{"formula": "BiSbTe3", "case": "freestanding sheet", "xc": "HSE06@PBE", "CBM depth below vacuum [eV]": 4.2}
{"formula": "Al2InP3", "sg": "P3m1", "case": "(11-20) slab, t_film = 7.9 Å", "xc": "DFT-PBE", "CBM depth below vacuum [eV]": 4.2}